{"compound": "Ti3ZrSb2As2", "space_group": "P3m1", "method": "r²SCAN", "electrons per atom (filled shells, Zr 4d)": 3.2, "band centre from the Fermi level (filled shells, Zr 4d) [eV]": -2.70, "electrons per atom (filled shells, Ti 3d)": 3.0, "band centre from the Fermi level (filled shells, Ti 3d) [eV]": -2.17, "electrons per atom (filled shells, Sb 5s)": 1.6, "band centre from the Fermi level (filled shells, Sb 5s) [eV]": -9.78}
{"compound": "Ti2Ni2In", "space_group": "P42/mnm", "method": "r²SCAN", "electrons per atom (filled shells, In 5p)": 2.7, "band centre from the Fermi level (filled shells, In 5p) [eV]": -3.14}
{"compound": "intermetallic Ti2PdCu", "space_group": "P4/mmm", "method": "r²SCAN", "electrons per atom (filled shells, Ti 3d)": 2.9, "band centre from the Fermi level (filled shells, Ti 3d) [eV]": -1.70, "electrons per atom (filled shells, Pd 4d)": 9.2, "band centre from the Fermi level (filled shells, Pd 4d) [eV]": -3.97, "electrons per atom (filled shells, Cu 3d)": 9.7, "band centre from the Fermi level (filled shells, Cu 3d) [eV]": -3.33}
{"compound": "Ba3Nb2O2(PO4)4", "space_group": "P-1", "method": "r²SCAN", "electrons per atom (filled shells, Ba 5p)": 6.0, "band centre from the valence band top (filled shells, Ba 5p) [eV]": -10.19, "electrons per atom (filled shells, Nb 4d)": 2.6, "band centre from the valence band top (filled shells, Nb 4d) [eV]": -3.89, "electrons per atom (filled shells, P 3p)": 1.0, "band centre from the valence band top (filled shells, P 3p) [eV]": -4.84}
{"compound": "Y4SeS3", "space_group": "Pm-3m", "method": "r²SCAN", "electrons per atom (filled shells, Y 4d)": 2.2, "electrons per atom (filled shells, Se 4p)": 4.5, "band centre from the Fermi level (filled shells, Se 4p) [eV]": -5.54, "electrons per atom (filled shells, S 3p)": 4.7, "band centre from the Fermi level (filled shells, S 3p) [eV]": -5.54}
{"compound": "francium rhenium fluoride FrReF6", "space_group": "R-3m", "method": "r²SCAN", "electrons per atom (filled shells, Re 5d)": 4.0, "band centre from the valence band top (filled shells, Re 5d) [eV]": -5.06, "electrons per atom (filled shells, F 2p)": 5.5, "band centre from the valence band top (filled shells, F 2p) [eV]": -5.14}
{"compound": "intermetallic Sc3MgRh4", "space_group": "R-3m", "method": "r²SCAN", "electrons per atom (filled shells, Sc 3d)": 1.8, "band centre from the Fermi level (filled shells, Sc 3d) [eV]": -2.55, "electrons per atom (filled shells, Rh 4d)": 8.5, "band centre from the Fermi level (filled shells, Rh 4d) [eV]": -2.56}
{"compound": "intermetallic Hf3Fe2Zn", "space_group": "P4/mmm", "method": "r²SCAN", "electrons per atom (filled shells, Hf 5d)": 3.3, "band centre from the Fermi level (filled shells, Hf 5d) [eV]": -2.21, "electrons per atom (filled shells, Fe 3d)": 6.9, "band centre from the Fermi level (filled shells, Fe 3d) [eV]": -1.69, "electrons per atom (filled shells, Zn 3d)": 9.9, "band centre from the Fermi level (filled shells, Zn 3d) [eV]": -7.37}
{"compound": "C26H34Cl4NOPPd", "space_group": "P1", "method": "r2SCAN+rVV10", "electrons per atom (filled shells, C 2p)": 2.9, "band centre from the valence band top (filled shells, C 2p) [eV]": -4.50, "electrons per atom (filled shells, P 3p)": 2.8, "band centre from the valence band top (filled shells, P 3p) [eV]": -3.25, "electrons per atom (filled shells, O 2p)": 4.3, "band centre from the valence band top (filled shells, O 2p) [eV]": -5.19}
{"compound": "intermetallic Ba3Pt3Zn", "space_group": "C2/m", "method": "r²SCAN", "electrons per atom (filled shells, Ba 5p)": 6.0, "band centre from the Fermi level (filled shells, Ba 5p) [eV]": -13.75, "electrons per atom (filled shells, Pt 5d)": 9.5, "band centre from the Fermi level (filled shells, Pt 5d) [eV]": -2.67, "electrons per atom (filled shells, Zn 3d)": 10, "band centre from the Fermi level (filled shells, Zn 3d) [eV]": -7.25}
{"compound": "intermetallic Zr3CoNi", "space_group": "C2/m", "method": "r²SCAN", "electrons per atom (filled shells, Zr 4d)": 3.1, "band centre from the Fermi level (filled shells, Zr 4d) [eV]": -1.99, "electrons per atom (filled shells, Co 3d)": 7.9, "band centre from the Fermi level (filled shells, Co 3d) [eV]": -2.08, "electrons per atom (filled shells, Ni 3d)": 8.8, "band centre from the Fermi level (filled shells, Ni 3d) [eV]": -2.47}
{"compound": "plutonium technetium platinum silicide Pu2TcPt3Si4", "space_group": "P-4m2", "method": "r²SCAN", "electrons per atom (filled shells, Pt 5d)": 8.9, "band centre from the Fermi level (filled shells, Pt 5d) [eV]": -4.59, "electrons per atom (filled shells, Si 3p)": 2.7, "band centre from the Fermi level (filled shells, Si 3p) [eV]": -3.99}